formula, space group, case, functional, energy relative to the unstrained cell [meV/atom], "mean in-plane stress, positive in tension [GPa]"
Ga2AlN3, "Imm2, #44", "+2% biaxial strain in (001), no Poisson relaxation", mBEEF, 11.15, 8.923